crystal; theory; remark; ΔZPE of the barrier for passing through the sheet, from the landing site [eV]
one N atom on free-standing monolayer h-BN with a four-atom hole (one N and its three neighbours) whose 6 rim atoms are replaced by O; r2SCAN+rVV10; "the atom probably desorbs more easily than it passes; changing places with one of the sheet's atoms may be far easier"; 0.02